Relaxed structures from a DFT study of these cases:
- bulk tetragonal (P4mm) PbZr0.5Ti0.5O3; ordered alloy, stress-free
- bulk bcc V; stress-free
- a shorted capacitor of tetragonal (P4mm) PbZr0.5Ti0.5O3 (001) between V(001) electrodes; 17 cation planes thick, ending in PbO, ordered alloy, bcc V strained to fit the film, single domain

They can include metastable forms, forms that only their symmetry keeps from distorting, and reference structures, such as a clean host or a free molecule. Many lattices were held, and may come from another functional. Learned potentials proposed many of the starting structures, and made any amorphous part.

A periodic stack of film and electrode (50 O, 18 Pb, 8 Ti, 24 V and 8 Zr atoms), relaxed in r2SCAN+rVV10 with its third lattice vector free, with forces of up to 0.16 eV/Å left:
108
Lattice="5.6398 0 0 0 5.6398 0 1.4099 1.4099 47.033" pbc="T T T"
O 1.623 1.725 1.293
O 1.6 4.42 1.335
O 4.545 4.442 1.293
O 4.498 1.678 1.56
Zr 3.029 0.209 1.736
Ti 0.157 2.977 1.809
O 0.263 3.083 3.556
O 2.996 0.176 3.672
Pb 0.205 0.178 4.054
Pb 2.997 3.025 4.054
O 1.579 1.676 5.627
O 4.496 1.676 5.617
O 4.496 4.399 5.627
O 1.579 4.399 5.651
Zr 3.038 0.218 5.965
Ti 0.218 3.038 6.009
O 5.858 3.038 7.768
O 3.038 5.858 7.943
Pb 3.038 3.038 8.326
Pb 5.858 5.858 8.326
O 1.579 1.676 9.887
O 4.496 1.676 9.888
O 1.579 4.399 9.887
O 4.496 4.399 9.887
Zr 3.038 5.858 10.211
Ti 5.858 3.038 10.267
O 5.858 3.038 12.023
O 3.038 5.858 12.199
Pb 3.038 3.038 12.584
Pb 5.858 5.858 12.584
O 1.579 1.676 14.145
O 4.496 1.676 14.145
O 1.579 4.399 14.145
O 4.496 4.399 14.145
Ti 5.858 3.038 14.527
Zr 3.038 5.858 14.467
O 5.858 3.038 16.282
O 3.038 5.858 16.456
Pb 3.038 3.038 16.842
Pb 5.858 5.858 16.842
O 1.579 1.676 18.403
O 4.496 1.676 18.403
O 1.579 4.399 18.404
O 4.496 4.399 18.403
Zr 3.038 5.858 18.724
Ti 5.858 3.038 18.786
O 5.858 3.038 20.541
O 3.038 5.858 20.714
Pb 3.038 3.038 21.101
Pb 5.858 5.858 21.101
O 1.579 1.676 22.662
O 4.496 1.676 22.662
O 1.579 4.399 22.662
O 4.496 4.399 22.662
Ti 5.858 3.038 23.044
Zr 3.038 5.858 22.984
O 5.858 3.038 24.8
O 3.038 5.858 24.974
Pb 3.038 3.038 25.357
Pb 5.858 5.858 25.357
O 1.579 1.676 26.918
O 4.496 1.676 26.906
O 1.579 4.399 26.929
O 4.496 4.399 26.918
Ti 5.858 3.038 27.295
Zr 3.038 5.858 27.25
O 5.856 3.036 29.052
O 3.095 5.915 29.24
Pb 3.094 3.07 29.579
Pb 5.89 5.914 29.579
O 1.631 1.72 31.12
O 1.632 4.452 31.065
O 4.54 4.451 31.12
O 4.542 1.722 31.157
Ti 5.913 3.093 31.49
Zr 3.083 5.903 31.513
O 6.042 3.223 33.28
Pb 2.928 3.061 33.645
Pb 5.881 5.748 33.645
O 3.189 6.008 33.618
V 3.347 6.167 35.566
V 6.284 3.464 36.015
V 3.46 3.159 36.264
V 5.979 6.28 36.264
V 2.105 4.925 37.527
V 2.087 2.013 37.655
V 4.914 2.094 37.727
V 4.833 4.907 37.655
V 3.578 3.564 39.208
V 6.406 3.586 39.23
V 6.384 6.398 39.208
V 3.532 6.352 39.315
V 2.189 2.188 40.835
V 5.023 2.203 40.841
V 2.185 5.004 40.82
V 5.008 5.009 40.835
V 6.441 3.621 42.289
V 3.598 6.418 42.292
V 3.615 3.605 42.421
V 6.425 6.435 42.421
V 2.226 2.242 43.983
V 5.041 2.222 43.999
V 2.195 5.015 44.042
V 5.061 5.046 43.983
O 6.434 3.614 44.335
O 3.639 6.459 44.323
Pb 3.824 4.247 46.489
Pb 1.427 6.644 46.489
